DFT results

## CdSe (space group Fm-3m)
GGA-PBEsol results
remark: doubtful
density of states within about 0.2 eV of the Fermi level: 0.195 states/eV per atom

## V₂W₃C₂N₃ (space group Pm), -3% isotropic strain within the (001) plane
r2SCAN meta-GGA results
calculated band gap: 0.00 eV

## Mo₂F₅ (space group C2/c)
GGA-PBE results
remark: not the ground state; doubtful
hole mass (harmonic mean over directions): 1.860 m_e

## SnSSe, freestanding sheet
PBE+D3(BJ) results
remark: doubtful
ionization energy: 5.98 eV

## ordered PtPdGe₀.₅Si₁.₅ (space group Pm)
revPBE results
remark: doubtful: it includes the strain energy of another functional's geometry
formation energy: -0.51 eV/atom

## PtPdNi2Si4 (space group Pm), -2% biaxial strain in the (010) plane
SevenNet-0 (machine-learned potential) results
energy relative to the unstrained cell: 2.951 meV/atom
mean in-plane stress, positive in tension: -1.727 GPa

## Be₃MgS₃Se (space group R3m)
r2SCANh results
calculated band gap: 2.46 eV

## SiC₃ (space group P-4m2), +4.5% equibiaxial strain in (001), other strain components zero
GGA-PBEsol results
static dielectric constant: 8.9

## TaAl (space group P4/mmm)
PBE+rVV10L results
lowest optical phonon at the zone centre (negative if imaginary): 213.9 cm⁻¹

## ordered Sn₀.₂₅Si₀.₇₅C (space group P-43m)
GGA-PBEsol results
lattice constant a: 4.523 Å
density: 4.505 g/cm³
mean distance to the nearest neighbour: 1.939 Å
shortest distance from Sn to its first shell of neighbours: 2.104 Å
longest distance from Sn to its first shell of neighbours: 2.104 Å

## NaBiS₂ (space group R-3m), -0.8% isotropic strain within the (0001) plane
r2SCAN+D3(BJ) results
mean electron effective mass: 0.27 m_e

## RuCoAl₂ (space group P4/mmm), -2.4% equibiaxial strain in (001), other strain components zero
SevenNet-l3i5 (machine-learned potential) results
energy relative to the unstrained cell: 21.91 meV/atom
mean in-plane stress, positive in tension: -12.21 GPa

## θ-Al₂O₃, [001], [010] shear strain component = +3.38%
vdW-DF2 results
energy relative to the unstrained cell: 1.913 meV/atom
shear stress: 1.760 GPa

## CsLiClI (space group R3m)
PET-OMAD-S (machine-learned potential) results
formation energy: -1.61 eV/atom

## TiPS₄, freestanding sheet, lattice parameters set to CrPS₄ values
DFT-LDA results
net magnetic moment: 0.07 μB/atom

## perovskite-type Sc₃InB, at p = 6 GPa
MS2 results
density of states within about 0.2 eV of the Fermi level: 0.915 states/eV per atom